Calculated properties

When a (10-10) film of MgIn2As2 (about 10 Å thick (on the ordered crystal's own axes), with Tl for the outermost In) is calculated with HSE06, the mean density of states in a window of roughly ±0.2 eV centred on E<sub>F</sub> is 0.495 states/eV per atom.
We ran PBEsol on a PdZn<sub>3</sub>(111) slab [Pm-3m] (d<sub>slab</sub> = 4.4 Å) (remark: doubtful) and found that its mean density of states in a window of roughly ±0.2 eV centred on E<sub>F</sub> is 0.448 states/eV per atom.
We ran SCAN+rVV10 on an Y<sub>3</sub>PTe<sub>2</sub>(10-10) slab [P-3m1] (d<sub>slab</sub> = 10.7 Å) and found that its mean density of states in a window of roughly ±0.2 eV centred on E<sub>F</sub> is 0.523 states/eV per atom.
We ran r2SCAN on Y<sub>2</sub>InSn<sub>2</sub> [P4/mbm] (remark: doubtful) and found that its mean density of states in a window of roughly ±0.2 eV centred on E<sub>F</sub> is 0.558 states/eV per atom.
When a TaMo<sub>2</sub>C(11-20) slab [P6<sub>3</sub>/mmc] (d<sub>slab</sub> = 7.5 Å) is calculated with optB88-vdW, the mean density of states in a window of roughly ±0.2 eV centred on E<sub>F</sub> is 0.826 states/eV per atom.
When a slab model of the (001) surface of Mo (around 8 angstroms thick, outermost molybdenum swapped out for iron) is calculated with r2SCAN (remark: doubtful), the mean density of states in a window of roughly ±0.2 eV centred on E<sub>F</sub> is 0.884 states/eV per atom and the DOS spin polarization near E<sub>F</sub> is -0.56 %.
We ran TM on DyNiIn<sub>2</sub> [Cmcm] and found that its mean density of states in a window of roughly ±0.2 eV centred on E<sub>F</sub> is 1.189 states/eV per atom, its DOS spin polarization near E<sub>F</sub> is -58.08 % and its max. atomic spin moment m<sub>s</sub> is 4.549 μB.
We ran HISS+SOC on a slab model of the (0001) surface of Ca (around 13 angstroms thick, outermost calcium swapped out for strontium) and found that its mean density of states in a window of roughly ±0.2 eV centred on E<sub>F</sub> is 0.865 states/eV per atom.
When a (001) film of HfAg (about 13 Å thick, with Zr for the outermost Hf) is calculated with r2SCAN, the mean density of states in a window of roughly ±0.2 eV centred on E<sub>F</sub> is 1.008 states/eV per atom.
We ran MS-PBEl on Ni<sub>2</sub>GaSi [P4/mmm] and found that its mean density of states in a window of roughly ±0.2 eV centred on E<sub>F</sub> is 0.239 states/eV per atom and its average electron speed at the Fermi level is 7.996 10⁵ m/s.
When Mg<sub>2</sub>Rh<sub>2</sub>Al [P4/mbm] is calculated with LDA, the mean density of states in a window of roughly ±0.2 eV centred on E<sub>F</sub> is 0.268 states/eV per atom.
When the (101) surface of SrSc4Zn5 [P4/mmm] (10.0 Å film) is calculated with PBEsol, the mean density of states in a window of roughly ±0.2 eV centred on E<sub>F</sub> is 1.098 states/eV per atom.
We ran r2SCAN on a Ti<sub>2</sub>NbZn(100) slab [I4/mmm] (d<sub>slab</sub> = 3.9 Å) and found that its mean density of states in a window of roughly ±0.2 eV centred on E<sub>F</sub> is 1.187 states/eV per atom.
When a slab model of the (10-10) surface of Hf<sub>6</sub>CuTe<sub>2</sub> (around 13 Å in thickness, indices relative to the ordered structure's axes, outermost Hf exchanged for Ti) is calculated with PBEsol (remark: doubtful: the cells may be in different spin or electronic states, so their differences needn't come from the stated change), the mean density of states in a window of roughly ±0.2 eV centred on E<sub>F</sub> is 0.785 states/eV per atom.
When a Z-phase TaCrN(100) slab [P4/nmm] (d<sub>slab</sub> = 6.0 Å) is calculated with r2SCAN, the mean density of states in a window of roughly ±0.2 eV centred on E<sub>F</sub> is 0.710 states/eV per atom.
We ran r2SCAN on a slab model of the (010) surface of ScTiGe<sub>4</sub> (thickness t ≈ 9 Å (ordered-cell indices)) and found that its mean density of states in a window of roughly ±0.2 eV centred on E<sub>F</sub> is 0.574 states/eV per atom.
We ran r²SCAN+SOC on the (100) surface of Hf2PtAu [P21/m] (10.2 Å film) (remark: doubtful) and found that its mean density of states in a window of roughly ±0.2 eV centred on E<sub>F</sub> is 0.549 states/eV per atom.
We ran PBEsol on the (111) surface of Nb [Fd-3m] (6.6 Å film) and found that its mean density of states in a window of roughly ±0.2 eV centred on E<sub>F</sub> is 0.986 states/eV per atom.
We ran r2SCAN on a slab model of the (010) surface of Zr<sub>3</sub>Pt<sub>3</sub>ZnAl<sub>2</sub> (approximately 12 Å in thickness, {10-10}-oriented in the parent hexagonal frame, nickel in place of the outermost platinum) and found that its mean density of states in a window of roughly ±0.2 eV centred on E<sub>F</sub> is 0.665 states/eV per atom.
We ran r2SCAN on the (110) surface of rutile VO2 [P42/mnm] (6.4 Å film) and found that its mean density of states in a window of roughly ±0.2 eV centred on E<sub>F</sub> is 0.158 states/eV per atom, its DOS spin polarization near E<sub>F</sub> is 100 % and its max. atomic spin moment m<sub>s</sub> is 0.906 μB.
We ran HSE12s on a RhPdZnAl(110) slab [P4mm] (d<sub>slab</sub> = 8.5 Å) and found that its mean density of states in a window of roughly ±0.2 eV centred on E<sub>F</sub> is 0.284 states/eV per atom.
We ran BEEF-vdW on a Hf<sub>4</sub>CuP(101) slab [P4/mcc] (d<sub>slab</sub> = 8.1 Å) and found that its mean density of states in a window of roughly ±0.2 eV centred on E<sub>F</sub> is 0.936 states/eV per atom.
We ran optB88-vdW on a Ti<sub>2</sub>WRu(110) slab [P4/mmm] (d<sub>slab</sub> = 4.3 Å) and found that its mean density of states in a window of roughly ±0.2 eV centred on E<sub>F</sub> is 1.235 states/eV per atom.
When a Ta<sub>2</sub>RuSi<sub>2</sub>(100) slab [C2/m] (d<sub>slab</sub> = 8.6 Å) is calculated with PBEsol, the mean density of states in a window of roughly ±0.2 eV centred on E<sub>F</sub> is 0.759 states/eV per atom.